Calculated properties

We ran DFT-PBE on AlMnNi$_2$ [P4/mmm] and found that its density of electronic states g(E) within roughly 0.4 eV on either side of the Fermi level is 0.553 states/eV per atom, its electron spin polarization in an energy window around E$_F$ is -35.63 % and its highest spin magnetic moment among all atomic sites is 3.217 μB.
We ran DFT-PBE on PbCdNi$_2$ [P-6m2] and found that its density of electronic states g(E) within roughly 0.4 eV on either side of the Fermi level is 0.570 states/eV per atom.
We ran DFT-PBEsol on bcc Nb (remark: doubtful) and found that its density of electronic states g(E) within roughly 0.4 eV on either side of the Fermi level is 1.350 states/eV per atom.
When TaHfCN [P1] is calculated with r2SCAN+SOC, the density of electronic states g(E) within roughly 0.4 eV on either side of the Fermi level is 0.235 states/eV per atom.
When Co4Al3Ga [Im-3m] is calculated with DFT-r2SCAN, the density of electronic states g(E) within roughly 0.4 eV on either side of the Fermi level is 0.399 states/eV per atom, the arithmetic mean of the Voigt and Reuss shear moduli is 126.0 GPa, the Hill-averaged Young's modulus is 312.4 GPa, the maximum zone-centre phonon frequency ω$_{max}$ of the modelled cell is 397.7 cm⁻¹, the excess enthalpy over a mechanical mixture of Pm-3m CoGa and Pm-3m CoAl is -0.987 meV per atom and the Poisson's ratio (Voigt–Reuss–Hill average) is 0.240.
When the point defect Pb$_{Ag}$ (site 5 of 5) in Sn$_2$HgAg$_5$ [Pm] (20% Pb doping) is calculated with DFT-PBEsol, the density of electronic states g(E) within roughly 0.4 eV on either side of the Fermi level is 0.364 states/eV per atom.
When the point defect Ba$_{Sr}$ in Cd$_5$Pt$_5$Sr$_2$ [Amm2] (25% Ba doping) is calculated with DFT-r2SCAN, the density of electronic states g(E) within roughly 0.4 eV on either side of the Fermi level is 0.385 states/eV per atom.
We ran rVV10 on a neutral Mo-on-W antisite (site 1 of 2) in NbW2MoS8 [P3m1] (36-atom cell) (remark: doubtful) and found that its density of electronic states g(E) within roughly 0.4 eV on either side of the Fermi level is 0.188 states/eV per atom.
We ran DFT (LDA) on B2NAs [C2/m] (under +3% of biaxial strain in the (010) plane (on the ordered crystal's own axes)) and found that its density of electronic states g(E) within roughly 0.4 eV on either side of the Fermi level is 0.126 states/eV per atom.
When the point defect Si$_{Ge}$[0] in MoWGeSi$_3$ [P4mm] (calculated in a cell of 24 atoms) is calculated with BLYP, the density of electronic states g(E) within roughly 0.4 eV on either side of the Fermi level is 0.136 states/eV per atom.
We ran DFT (LDA) on the point defect Bi$_{Te}$ in MoTaSe$_3$Te [P3m1] (site fraction 1/4) and found that its density of electronic states g(E) within roughly 0.4 eV on either side of the Fermi level is 0.371 states/eV per atom.
We ran LAK on Hf3CN2 [P6322] and found that its density of electronic states g(E) within roughly 0.4 eV on either side of the Fermi level is 0.244 states/eV per atom.